First-principles data

## chalcopyrite CdGeAs2 [I-42d, No. 122], P_As, 1 in 16
PBE0 results
calculated maximum bandgap in the neighbourhood of the Fermi energy: 1.094 eV
calculated energy of the lowest unoccupied state relative to the highest occupied state: 1.094 eV
experiment: undoped CdGeAs2 (chalcopyrite, I-42d): band gap 0.54 eV

## Ba2GaBi5 [I4mm], neutral N interstitial, 32-atom cell
HSE12s results
density of states within about 0.4 eV of the Fermi energy: 0.398 states/eV per atom